Computed values

With RPBE//r2SCAN+rVV10, we obtain for the etch step (*O)Si(OH)3 + H2O(g) → *OH + Si(OH)4(g) (H2O breaking the last Si-O back bond, with a neighbouring group of the surface as the proton's relay; once the site has reacted with 2 H2O) on SiO2 (amorphous, OH surface density 4.1/nm²) (reaction site: Si, initial bonds to O: 1.62, 1.63, 1.63 and 1.63 Å, bond broken: 1.63 Å, cell area: 1.45 nm²) (remark: r2SCAN+rVV10 missed its lab check on barriers; one patch of a glass that a learned potential made; one site of one small amorphous model; the surface is metastable, as it has a lower form) a ΔE‡ relative to the adsorbed reactants of 1.79 eV, a ΔE‡ measured from the separated reactants of 1.43 eV and an E_a,rev (from adsorbed products) of 1.48 eV. Calculations on the reaction Si2H5* + H* → SiH2* + SiH4(g) (elimination from an adsorbed fragment; the group's SiH3 leaves with the other site's H, and its Si atom bonds to that site) at two bonded surface atoms (Si-Si2H5 and Si-H) on H-terminated Si(110) (except at the reaction site) (simulation box cross-sectional area: 1.25 nm2) with RPBE//r2SCAN+rVV10 (remark: not checked against measurements; a lower path may exist) yield a reaction barrier of 2.87 eV and an activation barrier for the reverse reaction, starting from the adsorbed products of 1.53 eV. Calculations on the reaction O-H* + Ru(dmbd)(CO)3 → O-Ru(CO)3(dmbd·H)* (Ru(dmbd)(CO)3 = tricarbonyl(2,3-dimethylbutadiene)ruthenium) on amorphous WO3 with 4.1 OH/nm² (model of the native oxide on W) (1.46 nm² of surface per supercell) with optB88-vdW//r2SCAN+rVV10 (remark: r2SCAN+rVV10 missed its lab check on barriers; a lower path may exist; one patch of a glass that a learned potential made) yield a transition-state energy relative to the adsorbed state of 0.85 eV and a transition-state energy referenced to the reactants at infinite separation of -0.15 eV. With optB88-vdW//r2SCAN+rVV10, we obtain for the reaction Ru(cymene)(chd) → Ru(cymene)* + chd (Ru(cymene)(chd) = (1,3-cyclohexadiene)(p-cymene)ruthenium) on amorphous HfO2 with 6.7 OH per 100 Å² of surface (1.19 nm² of surface per supercell) (remark: r2SCAN+rVV10 missed its lab check on barriers; a lower path may exist; crowded by its periodic images; one patch of a glass that a learned potential made) a transition-state energy relative to the adsorbed state of 3.15 eV and a transition-state energy referenced to the reactants at infinite separation of 1.55 eV. Calculations on the reaction C2H5O* + H2 → EtOH + H* at a full inhibitor layer of ethanol (bound by EtOH + OH* → C2H5O* + H2O; 5.6 per nm²) on Cu2O(100) with 5.6×10¹⁴ cm⁻² bridging OH (copper native oxide model) (1.43 nm² of surface per supercell) with rev-vdW-DF2//r2SCAN+rVV10 (remark: r2SCAN+rVV10 missed its lab check on layers' densities and losses) yield a transition-state energy relative to the adsorbed state of 1.20 eV, a transition-state energy referenced to the reactants at infinite separation of 1.16 eV and a ΔE, separated reactants → separated products of 0.25 eV. With rev-vdW-DF2//r2SCAN+rVV10, we obtain for the reaction PH3(g) + H* → PH2* + H2(g) (exchange with a surface group; the two bonds swap partners) at a surface Ge atom on H-covered Ge(111) (1.25 nm² cell) (remark: not checked against measurements) a forward reaction barrier from the adsorbed state of 1.80 eV, an apparent barrier referenced to separated reactants of 1.67 eV, an E_a,rev (from adsorbed products) of 2.09 eV and a maximum uphill energy along the full pathway through desorption, from any state to any later one of 1.80 eV. With r2SCAN+rVV10, we obtain for the reaction [C4H9S]* + Mo(cht)(CO)3 → [C4H9S]Mo(cht)(CO)2* + CO (Mo(cht)(CO)3 = tricarbonyl(cycloheptatriene)molybdenum) at a full inhibitor layer of butanethiol (bound by BuSH → C4H9S* + ½ H2; 5.6 per nm²) on pristine TiN(100) (1.78 nm² of surface per supercell) (remark: not checked against measurements; from a constrained structure, not a true saddle; its electronic state is in doubt; the reference layer relaxed to a lower form) a transition-state energy relative to the adsorbed state of 5.22 eV. With HSE06-D3(BJ)//r2SCAN+rVV10, we obtain for the reaction O-H* + RuO4 → O-RuO3(OH)* on amorphous TiO2 with 4.1 OH per 100 Å² of surface (1.46 nm² of surface per supercell) (remark: r2SCAN+rVV10 missed its lab check on barriers; one patch of a glass that a learned potential made) a transition-state energy relative to the adsorbed state of 1.50 eV and a transition-state energy referenced to the reactants at infinite separation of 0.90 eV. With r2SCAN+rVV10, we obtain for the etch step (*N)2(*NH)Si(OH) + HF(g) → (*N)2SiF(OH)···*NH2 (HF adding across the Si-N back bond (to *NH)) on β-Si3N4(0001) with 6.0 NH2 and 6.0 NH per nm² (1.50 nm² cell) (remark: this method missed its lab check on barriers; a higher saddle may lie on the way) a ΔE‡ relative to the adsorbed reactants of 1.26 eV, a ΔE‡ measured from the separated reactants of 0.53 eV and a backward barrier of 0.20 eV. Calculations on the reaction O-H* + AsH3 → O-AsH2* + H2 on NH2/OH/NH-terminated amorphous Si2N2O (1.7, 3.4 and 3.4 groups/nm², respectively) (1.18 nm² of surface per supercell) with rev-vdW-DF2//r2SCAN+rVV10 (remark: r2SCAN+rVV10 missed its lab check on barriers; its edge-sharing tetrahedra may be unusually reactive; one patch of a glass that a learned potential made; the slab has a lower form) yield a transition-state energy relative to the adsorbed state of 2.23 eV and a transition-state energy referenced to the reactants at infinite separation of 1.96 eV. With HSE06-D3(BJ)//r2SCAN+rVV10, we obtain for the reaction Br* + H* → HBr(g) (recombinative desorption) at an atom of a step's edge and the lower terrace's nearest (Si-Br and C-H) on otherwise H-covered 4H-SiC(000-1) with bilayer steps (2.62 nm² cell) (remark: r2SCAN+rVV10 missed its lab check on barriers; a spin crossing wasn't calculated) an activation energy barrier (E_a) of 4.34 eV. Calculations on the reaction O-H* + Ru(chd)(CO)3 → O-Ru(CO)3(chd·H)* (Ru(chd)(CO)3 = tricarbonyl(1,3-cyclohexadiene)ruthenium) on amorphous Al2O3 with 7.2 OH per nm² (1.11 nm² cell) with r2SCAN+rVV10 (remark: this method missed its lab check on barriers; a lower path may exist; one patch of a glass that a learned potential made; the slab has a lower form) yield a transition-state energy relative to the adsorbed state of 1.99 eV and a transition-state energy referenced to the reactants at infinite separation of 1.05 eV. Calculations on the reaction OH* + H* → H2O(g) (recombinative desorption) at two neighbouring top atoms (Ga-OH and Ga-H) on otherwise H-covered GaN(0001) (H on three top atoms in four, 1.05 nm² cell) with ωB97M-V//r2SCAN+rVV10 (remark: r2SCAN+rVV10 missed its lab check on barriers) yield an activation energy barrier (E_a) of 1.86 eV, an E_a,rev (from adsorbed products) of 0.15 eV and a maximum uphill energy along the full pathway through desorption, from any state to any later one of 3.07 eV. With RPBE//r2SCAN+rVV10, we obtain for the reaction SiH4(g) + Cl* → H* + SiH3Cl(g) (exchange with a surface group; the two bonds swap partners) at a surface Si atom on fully strained Si0.75Ge0.25(001)-(2×1) on the Si lattice, Cl-covered, in-plane strain −1.0% (slab model with a 2.36 nm² lateral cell) (remark: not checked against measurements; one random arrangement of the alloy) a forward reaction barrier from the adsorbed state of 2.02 eV, an apparent barrier referenced to separated reactants of 2.09 eV and an E_a,rev (from adsorbed products) of 1.27 eV. With ωB97M-V//r2SCAN+rVV10, we obtain for the reaction SiH2(g) + Cl* → SiH2Cl* (insertion in a surface bond) at a surface Ge atom next to Si on Cl-passivated Si(001)-(2×1) (slab model with a 2.36 nm² lateral cell) (remark: not checked against measurements; a higher saddle may lie on the way; a lower path may exist) a forward reaction barrier from the adsorbed state of 1.10 eV and a reverse activation barrier E_a(rev) of 2.49 eV. With rev-vdW-DF2//r2SCAN+rVV10, we obtain for the reaction Ru(cymene)(chd) → C16H21Ru* + H* (by C-H scission; Ru(cymene)(chd) = (1,3-cyclohexadiene)(p-cymene)ruthenium) at a full inhibitor layer of aniline (bound by aniline → C6H6N* + ½ H2; 1.9 per nm²), less one molecule per cell, on bare Ru(0001) (1.57 nm² cell) (remark: not checked against measurements; a higher saddle may lie on the way; crowded by its periodic images) a transition-state energy relative to the adsorbed state of 0.36 eV. Calculations on the reaction O-H* + hexyne → O-(hexyne·H)* (hexyne = 3-hexyne) on hydroxylated m-ZrO2(-111) slab carrying 4.5 bridging OH per nm² (1.33 nm² of surface per supercell) with ωB97M-V//r2SCAN+rVV10 (remark: r2SCAN+rVV10 missed its lab check on barriers; a lower path may exist) yield a transition-state energy relative to the adsorbed state of 1.28 eV and a transition-state energy referenced to the reactants at infinite separation of 0.43 eV. Calculations on the reaction EtOH → C2H5O* + H* (by C-H scission; EtOH = ethanol) on W(110) (clean surface) (1.13 nm² of surface per supercell) with r2SCAN+rVV10 (remark: this method missed its lab check on barriers) yield a transition-state energy relative to the adsorbed state of 0.66 eV and a transition-state energy referenced to the reactants at infinite separation of -0.48 eV.